DFT results

[MACE-MPA-0+D3(BJ) (machine-learned potential)] tetragonal Zr2SnGeO8 (I-42m): elastic constant C44 = 47.59 GPa, Γ-point frequency of the computational cell's topmost phonon branch = 712.9 cm^-1, Poisson's ratio (Hill) = 0.347, longitudinal sound velocity v_l (polycrystalline) = 7.083 km s⁻¹, polycrystalline shear wave velocity = 3.426 km s⁻¹, Debye temperature (elastic) = 514.1 K
[SevenNet-0 (machine-learned potential)] trigonal CdZn5O6 (P3m1): elastic constant C44 = 26.89 GPa, Poisson's ratio (Hill) = 0.378, longitudinal sound velocity v_l (polycrystalline) = 5.445 km s⁻¹, polycrystalline shear wave velocity = 2.409 km s⁻¹, Debye temperature (elastic) = 343.3 K